Computed values

When CaVP$_2$Se$_6$ in P2/c is calculated with r2SCAN+rVV10, the magnetic moment per atom is 0.00 Bohr magnetons per atom.

When EuMn2P2 in P-3m1 is calculated with r2SCAN, the heat of formation is -1.02 eV per atom.

When LiMnAs in P$\bar{6}$2m is calculated with r2SCAN, the heat of formation is -0.57 eV per atom.

When NaCaP in P-62m is calculated with r2SCAN, the density ρ is 2.30 g/cc, the energy above the lowest-energy combination of other phases is 27 meV atom⁻¹ and the cohesive energy of the solid is 3.15 eV per atom.

When trigonal Mg$_3$Bi$_2$ is calculated with HSEsol, the calculated minimum direct band gap is 0.37 eV, the density ρ is 5.99 g/cc and the energy above the lowest-energy combination of other phases is -89 meV atom⁻¹. In experiments on it, the density is 5.945 g/cm³ (298 K).

We ran r2SCAN on Y$_2$PdSi$_3$ in P6/mmm and found that its magnetic moment per atom is 0.00 Bohr magnetons per atom.

We ran PBEsol+DMFT at 600 K, paramagnetic on RbKCu$_2$F$_6$ in P4/m (double counting: following, kelvin: 600) and found that its largest long-lived local moment along one axis in paramagnetic DMFT is 1.0 μ_B and its max. local √⟨m_z²⟩ (DMFT) is 0.98 μ_B.

When Ce$_3$PbB in Pm$\bar{3}$m is calculated with PBE, the maximum on-site magnetic moment is 0.61 μ_B, the saturation magnetization is 0.20 T, the absolute value of the spin polarization at E$_F$ is 55 % and the E(lowest non-FM order) − E(FM) is 15 meV per magnetic atom.